monoclinic zirconia (space group P21/c), Cl substitutional on O adjacent to a Nb substitutional on Zr, charge 0, spin 1, on the O site with 3 Zr at a mean 2.09 Å, about C1 symmetry, nucleus: Nb with 6 O at 2.11 to 2.24 Å and 1 Cl at 2.36 Å, part of the defect and with the most spin / PBEsol on HSE06 geometries (remark: not checked against measurements) / quadrupole coupling eQVzz/h of ⁹³Nb: 39.9 MHz
rutile tin dioxide (space group P42/mnm), Al substitutional on Sn adjacent to a Nb substitutional on Sn, charge +1, spin 1/2, about Cs symmetry, nucleus: Nb with 6 O at 1.89 to 2.08 Å, part of the defect, 4.69 Å from the atom with the most spin / HSE06 (remark: not checked against measurements) / quadrupole coupling eQVzz/h of ⁹³Nb: -64.4 MHz / field-gradient asymmetry η: 0.81
monoclinic hafnium oxide (space group P21/c), Nb substitutional on Hf adjacent to a Zr substitutional on Hf, charge 0, spin 1/2, about C1 symmetry, nucleus: Nb with 7 O at 2.00 to 2.26 Å, part of the defect and with the most spin / r2SCAN on HSE06 geometries (remark: not checked against measurements) / quadrupole coupling eQVzz/h of ⁹³Nb: 114 MHz